Ag3Te (Pm-3m, #221), lead on the silver site (Pb(Ag)), 1 in 24 / r2SCAN+SOC (remark: doubtful: it includes the strain energy of another functional's geometry) / energy of substitution 0.34 eV
black phosphorus (P), substitutional chlorine (Cl(P)), 1 in 24 / DFT-LDA (remark: doubtful: it includes the strain energy of another functional's geometry) / energy of substitution 0.94 eV
InGaN2 (Cm, #8), zinc on the indium site (Zn(In)) (site 2 of 4), 1 in 8 / DFT (PBEsol) / energy of substitution 1.11 eV
rhombohedral LaGaO3 (R-3c, #167), mercury on the gallium site (Hg(Ga)), 1 in 6 / DFT-LDA (remark: doubtful: it includes the strain energy of another functional's geometry) / energy of substitution 6.62 eV
Sn3Br2I4 (P-3m1, #164), silver on the tin site (Ag(Sn)) (next to 3 Br and 3 I), 1 in 12 / DFT-LDA (remark: doubtful: it includes the strain energy of another functional's geometry) / energy of substitution 1.69 eV
Ta2CSb2 (R-3m), W substituting for Ta, 1 in 14 / mBEEF (remark: doubtful: it includes the strain energy of another functional's geometry) / energy of substitution 1.19 eV
Np2Pt2In (P4/mbm, #127), hafnium on the neptunium site (Hf(Np)), 1 in 12 / DFT (PBEsol) (remark: not the ground state) / energy of substitution -1.49 eV
gupeiite (Fe3Si), hafnium on the iron site (Hf(Fe)) (next to 4 Fe and 4 Si), 1 in 24 / DFT (PBEsol) / energy of substitution 1.11 eV